Calculated properties

When the reaction Mo(CH2CHCH2)Cp(CO)2* → Mo(CH2CHCH2)(CO)2* + (Cp)* on Mo(321) precovered with 10.8 H per nm² (1.67 nm² cell) is calculated with rev-vdW-DF2 (remark: the barrier may be too high, as the path starts above the reactants' lowest state), the breaking Mo-C bond distance at the TS is 2.53 Å, the ν‡ (magnitude of the imaginary frequency, fixed slab) is 63 cm⁻¹, the transition-state net Bader charge of the adsorbate is -2.85 e and the ΔE<sub>ZPE</sub>‡ for the forward reaction is 0.01 eV.